DFT results

We ran DFT-HSE06 on the complex formed by Hf incorporated on the Si sublattice and interstitial H in alpha-quartz SiO$_2$ (μ$_{tot}$(q = 0) = 1 μB, μ$_{tot}$(q = -1) = 0 μB, q = 0 in a metastable atomic configuration) (remark: one charge is never the lowest (negative U); one vibration describes it poorly; such values missed their lab check) and found that its Huang–Rhys factor S for relaxation in charge state 0 from the geometry of charge state -1 is 66, its energy of the effective phonon mode at charge 0, 1D configuration coordinate for the 0/-1 transition is 28 meV, its Huang–Rhys factor S for relaxation in charge state -1 from the geometry of charge state 0 is 55, its energy of the effective phonon mode at charge -1, 1D configuration coordinate for the 0/-1 transition is 54 meV and its PL band width W(0 K) for hole capture by the -1 state is 0.64 eV. When a lone Na atom on free-standing graphene with a 4-vacancy cluster comprising one C site and its three adjacent sites is calculated with r²SCAN+rVV10 (remark: this method missed its lab check), the E$_{bind}$ at the most favourable binding site, free-atom reference, positive when bound is 2.65 eV, the energy at the top of the pass-through barrier, relative to the atom far from the sheet is -1.92 eV, the most favourable site energy per Na atom relative to bulk Na is -1.52 eV, the transition-state energy for passing through the sheet, relative to bulk Na is -0.79 eV, the most favorable site energy, adatom on the perfect sheet as reference is -1.73 eV and the energy of the penetration transition state referenced to the adatom on the pristine sheet is -1.00 eV. When a surface Ga atom (bonded to 4 O; 0.4 Å below the surface's top heavy atom; one of 4 alike) of β-Ga$_2$O$_3$ (010) surface without adsorbates is calculated with r²SCAN on r²SCAN+rVV10 geometries (remark: the surface is metastable, as it has a lower form), the ground-state q$_{Bader}$(Ga) is 1.87 e and the final-state Bader charge of Ga, including the core-hole charge is 2.24 e. When Mn incorporated on the Ge sublattice in zinc-blende Ge$_{0.5}$Si$_{0.5}$ (#216) is calculated with r²SCAN with HSE06 band edges (remark: less sure for a partly filled d or f shell; this method missed its lab check), the E(-1/0) - E$_{VBM}$ is 0.57 eV and the E$_{CBM}$ - E(-1/0) is 0.52 eV.